compound; symmetry; system; expt.; method; remark; result
BST 50/50 (BaSrTi₂O₆); Pm, monoclinic; under biaxial strain of +2.4% in the (100) plane, other dimensions fixed; Ba0.5Sr0.5TiO3 (alloy, Pm-3m): optical gap = 3.96 eV (film); TPSS; -; calculated band gap 1.98 eV
Zn2BiBr; R-3m; -; -; MACE-MPA-0 (machine-learned potential); doubtful: it relaxed to a cell whose proportions differ from the given one's by over 8%; lowest optical phonon at the zone centre (negative if imaginary) -37.24 cm⁻¹
SbGaSe₂Te; P3m1, trigonal; -; -; LDA; -; formation energy -0.24 eV/atom
CHfSiO₆; P1, triclinic; under biaxial strain of +3% in the (100) plane, other dimensions fixed; -; PBEsol; doubtful; mean electron effective mass 1.92 m_e